DFT results

GGA-PBE run on Hf3TaSi8 (space group C222), neutral Ta_Hf (next to 4 Hf and 10 Si), 24-atom cell, chemical potentials of the pure elements finished: E_f = 0.26 eV
SevenNet-0+D3(BJ) (machine-learned potential) run on ordered Cd0.5Zn0.5Se (space group P-4m2), neutral V_Cd, 32-atom cell, chemical potentials of the pure elements finished: E_f = 2.22 eV
GGA-PBE run on Ag6ZnIn (space group P4/mmm), neutral In vacancy, 32-atom cell, from the pure elements finished: E_f = 0.76 eV
LDA run on ordered Si1.5Ge0.5C (space group C2), neutral C_Ge, 36-atom cell, chemical potentials of the pure elements (remark: doubtful: it includes the strain energy of another functional's geometry) finished: E_f = -0.79 eV
PET-MAD-S 1.6 (machine-learned potential) run on PbGe (space group F-43m), neutral V_Pb, Pb-rich limit, 32-atom supercell finished: E_f = 2.41 eV
GGA-PBE run on ordered TaW0.5Mo0.5P2 (space group Amm2), neutral V_P (next to 1 Mo, 4 Ta and 1 W), 24-atom cell, chemical potentials of the pure elements (remark: doubtful: it includes the strain energy of another functional's geometry) finished: E_f = 3.80 eV
LDA run on SnGeO4 (space group Cmmm), neutral Sn-on-Ge antisite, 24-atom cell, from the pure elements (remark: doubtful: it includes the strain energy of another functional's geometry) finished: E_f = 0.19 eV
LDA run on InGaMgO4 (space group R3m), neutral Ga_i, 28-atom cell, chemical potentials of the pure elements finished: E_f = 4.60 eV
GGA-PBEsol run on ScGa2AlO6 (space group Cm), neutral Sc_Ga (site 2 of 2), 30-atom cell, chemical potentials of the pure elements finished: E_f = -3.93 eV
optB88-vdW run on ordered Sc0.8In0.2N (space group R-3m), neutral V_N (site 3 of 3), 30-atom cell, chemical potentials of the pure elements (remark: doubtful: it includes the strain energy of another functional's geometry) finished: E_f = 4.75 eV
WC run on Sb2Se2Te, neutral V_Se (3-fold site) in a sheet, -1.5% in-plane biaxial strain, 35-atom supercell, referenced to the pure elements (remark: doubtful: it includes the strain energy of another functional's geometry) finished: E_f = 1.61 eV
MACE-MPA-0 (machine-learned potential) run on GeSb2SeTe3, neutral Se vacancy in a sheet, 28-atom cell, from the pure elements finished: E_f = 1.16 eV
GGA-PBEsol run on AlNbCSi (space group R3m), neutral Si_Al, 28-atom cell, chemical potentials of the pure elements finished: E_f = 0.37 eV
r²SCAN run on GaAl2BAs4 (space group Cm), neutral V_Al (site 1 of 2), 32-atom cell, chemical potentials of the pure elements (remark: doubtful) finished: E_f = 3.17 eV
GGA-PBE run on GaSe, neutral V_Se in a sheet, Ga-rich limit, 64-atom supercell finished: E_f = 1.50 eV
GGA-PBEsol run on ordered W0.5Mo0.5GeSi (space group P4mm), neutral V_Mo, 24-atom cell, chemical potentials of the pure elements finished: E_f = 3.31 eV
GGA-PBEsol run on LiMg6MnO8 (space group P4/mmm), neutral V_O (next to 4 Mg and 2 Mn), 32-atom cell, chemical potentials of the pure elements finished: E_f = 4.99 eV
PET-OMAD-S (machine-learned potential) run on SC16 GaAs, neutral V_As, As-rich limit, 32-atom supercell finished: E_f = 2.05 eV
GGA-PBE run on ZrTi2H3 (space group Ama2), neutral Ti_Zr, 24-atom cell, chemical potentials of the pure elements finished: E_f = 0.14 eV
SevenNet-0+D3(BJ) (machine-learned potential) run on ordered Ge0.5Si0.5O2 (space group P21), neutral V_O (site 3 of 4), 24-atom cell, chemical potentials of the pure elements finished: E_f = 5.24 eV
PET-MAD-S 1.6 (machine-learned potential) run on TaNbCN (space group R3m), neutral C_i, 28-atom cell, chemical potentials of the pure elements finished: E_f = 3.94 eV
GGA-PBE run on ordered In0.75Ga0.25P (space group Amm2), neutral V_P (next to 1 Ga and 3 In), 32-atom cell, chemical potentials of the pure elements (remark: doubtful: it includes the strain energy of another functional's geometry) finished: E_f = 2.18 eV
WC run on ZrTi2O (space group Cmmm), neutral V_Ti, 32-atom cell, chemical potentials of the pure elements (remark: doubtful: it includes the strain energy of another functional's geometry) finished: E_f = 2.27 eV
LDA run on AlNbN2 (space group R-3m), neutral V_Nb, 28-atom cell, chemical potentials of the pure elements finished: E_f = 3.12 eV